Computed values

We ran DD-PBE0 on F occupying the oxygen site in underdense a-InGaZnO₄ (ρ = 4.75 g cm⁻³) (mean over sites) (remark: a learned potential made the glass; not checked against measurements; the sites that gave a value needn't be typical) and found that its ΔE_rxn of O vacancy filling (½F₂ reference, charge +2 → +1, EF = EC, negative when favored) is -5.76 eV. We ran HSE on polar orthorhombic (Pca21) ZrO2 with K on 6.25% of the cation sites and compensating vacancies on 4.69% of the O sites (stress-free, one quasi-random Zr30K2O61 cell, single domain, axis 1 the long one and 3 along the polarization as counted from fluorite) (remark: not checked against measurements; a more distorted form of the stress-free polar phase is lower) and found that its 33 component of the piezoelectric stress tensor e is -0.99 C m⁻², its 31 component of the piezoelectric stress tensor e is -1.53 C m⁻², its 32 component of the piezoelectric stress tensor e is -1.83 C m⁻², its 15 component of the piezoelectric stress tensor e is -0.29 C m⁻² and its 24 component of the piezoelectric stress tensor e is 0.44 C m⁻². When the reaction AlH₃I* + Cu* → AlH₂I* + CuH* on Al-terminated θ-CuAl₂(001) is calculated with harmonic transition-state theory on rev-vdW-DF2 (remark: this method missed its lab check on barriers), the lg(k_rev/s⁻¹) at 300 °C, site-normalised, unit coverages is 11.4. When a single W adatom on bare NiSi(010), in the setting Pnma, whose b is the shortest axis is calculated with rev-vdW-DF2 (remark: the same calculation in r2SCAN+rVV10 missed its lab check on barriers; the thin slab distorts; the surface is metastable, as it has a lower form), the Ea for hopping along the fast-diffusion direction is 2.492 eV. We ran r2SCAN with half a core hole on an O atom (neighbours Ga at 1.82 Å (which has 4 O), In at 2.23 Å (6 O), In at 2.24 Å (5 O), Zn at 2.44 Å (5 O)) in non-crystalline In–Ga–Zn oxide with [In]:[Ga]:[Zn] = 2:1:1 (defect-free, quenched sample 2, 1 eV broadening, energy scale calibrated to ZnO's measured peak) (remark: not checked against measurements; a learned potential made the glass) and found that its peak absorption cross section at the oxygen K edge (1st peak out of 2) is 1.08 Mb and its O K-edge XANES peak height (absolute cross section, 2nd of 2 peaks) is 0.90 Mb. We ran r2SCAN+rVV10 on the ligand transfer O* + BBr3 → O-BBr2* + Br*, which hands Br to a top In atom (originally bonded to 5 O) on bare bixbyite In2O3(111) (1.78 nm² cell) (remark: the saddle covers only a later part of the step) and found that its TS Bader partial charge on the reacting O atom is -1.53 e, its TS Bader partial charge on the reacting In atom is 1.92 e, its TS Bader partial charge on the reacting B atom is 1.95 e and its TS Bader partial charge on the reacting Br atom is -0.56 e. When the reaction Zr(CH3)3* + F* + CH4(g) → Zr(CH3)4* + HF(g) at a top Zr atom (originally bonded to 6 F) on β-ZrF₄(1̄11) surface (1.80 nm² cell) is calculated with HSE06-D3(BJ)//r2SCAN+rVV10 (remark: not checked against measurements), the reaction energy for uptake of the ligand is 3.55 eV. When a Si atom (bonded to 3 H and N; Si-N 1.74 Å; one of 2 alike) of intact adsorbed trisilylamine on (2×2)-O_hcp/Ru(0001) at θ_O = 0.25 (coverage 0.99 per nm²) is calculated with r2SCAN ΔSCF on r2SCAN+rVV10 geometries (remark: its lab check passed, but had no case like this; at best metastable, as a reacted form is lower), the Si 2p3/2 core-level binding energy relative to EF (calibrated against one experimental peak) is 101.13 eV.